Compound  Space group  Method  Remark  Result
ordered Ta0.5Nb0.5N  Pmm2, #25  HSE06  doubtful  harmonic mean of the directional hole effective masses 0.188 m0
InSiS3  P-31m, #162  LDA  -  harmonic mean of the directional hole effective masses 1.306 m0; polycrystalline shear modulus in the Voigt-Reuss-Hill approximation 19.61 GPa; Hill Young's modulus EH 49.82 GPa; stiffness matrix element C11 126.7 GPa; stiffness matrix element C12 39.32 GPa
In4SiO8  C2/m, #12  r²SCAN  doubtful: two programs disagree under PBEsol  harmonic mean of the directional hole effective masses 7.035 m0
Pb4SnSSe4  R3m  r²SCAN  doubtful  harmonic mean of the directional hole effective masses 0.115 m0
AgPO3  C2/m, #12  r2SCAN-L  -  harmonic mean of the directional hole effective masses 1.183 m0
ordered Ga0.5Al0.5BP2  Cm, #8  PBEsol  -  harmonic mean of the directional hole effective masses 0.291 m0; polycrystalline shear modulus in the Voigt-Reuss-Hill approximation 79.95 GPa; Hill Young's modulus EH 195.1 GPa; Poisson's ratio (Voigt–Reuss–Hill average) 0.220; estimated Vickers hardness (empirical correlation) 12.07 GPa
Ca2MgO3  P-3m1  LDA+U  -  harmonic mean of the directional hole effective masses 0.884 m0
Sn2Pb3SeTe4  R3m, #160  LDA  doubtful  harmonic mean of the directional hole effective masses 0.096 m0